{"compound": "Ga₂La₃Mg₃Tl", "space_group": "#143", "system": "neutral lanthanum antisite on the magnesium site, 27-atom cell", "method": "PBE", "remark": "doubtful: the moment doesn't fit the electron count, so bands are partly filled on this k-mesh", "net spin moment of the cell [μB]": 0.677, "largest spin moment on one atom [μB]": 0.055}
{"compound": "AlCCrTi(101̄0) surface", "space_group": "#164", "system": "7.7 Å film", "method": "PBEsol", "remark": "doubtful: it includes the strain energy of another functional's geometry", "surface energy [J/m²]": 3.06}
{"compound": "LaRuSi", "space_group": "#129", "system": "neutral interstitial silicon, 24-atom cell, from the pure elements", "method": "PBE", "formation energy [eV]": 1.44}
{"compound": "BC₅Li(010) surface", "space_group": "#38", "system": "3.8 Å film", "method": "RPBE", "work function [eV]": 5.59}
{"compound": "CdO₂Pb", "space_group": "#11", "method": "HSE06@PBE", "computed band gap [eV]": 1.81}
{"compound": "AgLi₂Sn(110) surface", "space_group": "#225", "system": "9.2 Å film", "method": "PBE", "surface energy [J/m²]": 0.53}
{"compound": "ordered W₀.₅Mo₀.₅S₂", "system": "substitutional gallium on the tungsten site in a sheet, 16.7% Ga", "method": "PBEsol", "remark": "doubtful", "net spin moment of the cell [μB]": 0.498, "largest spin moment on one atom [μB]": 0.118}
{"compound": "scheelite-type AsBiO₄(001) surface", "system": "8.7 Å film", "method": "LAK", "remark": "doubtful: it includes the strain energy of another functional's geometry", "surface energy [J/m²]": 0.66}
{"compound": "monoclinic HfO2", "space_group": "P21/c", "system": "(001) surface, 5.3 Å film", "method": "PBEsol", "ionization energy [eV]": 7.12}
{"compound": "CdMgTe₄Zn₂(010) surface", "space_group": "#8", "system": "4.4 Å film", "method": "LDA", "electron affinity [eV]": 3.17}
{"compound": "MgTe₃(100) surface", "space_group": "#113", "system": "3.9 Å film", "method": "RPBE", "electron affinity [eV]": 3.68}
{"compound": "As₂MgSi", "space_group": "#166", "system": "neutral lithium interstitial defect, 52-atom cell", "method": "vdW-DF-C09", "density of states within about 0.4 eV of the Fermi level [states/eV per atom]": 0.346}
{"compound": "Cu₃Mg₂Zn", "space_group": "#166", "system": "substitutional cadmium on the zinc site, 1 in 4", "method": "rev-vdW-DF2", "remark": "doubtful: it includes the strain energy of another functional's geometry", "substitution energy [eV]": 0.56}
{"compound": "AsGaInSb", "space_group": "#156", "system": "neutral copper interstitial defect, 36-atom cell", "method": "PBE+D3(BJ)", "computed gap between filled and empty levels [eV]": 0.000}
{"compound": "B₂CLuNi₂", "space_group": "#139", "method": "r2SCAN", "density of states within about 0.2 eV of the Fermi level [states/eV per atom]": 0.467}
{"compound": "zincblende Sn₀.₅Ge₀.₅(110) surface", "system": "4.4 Å film, hydrogen-capped", "method": "optB88-vdW", "ionization energy [eV]": 5.14}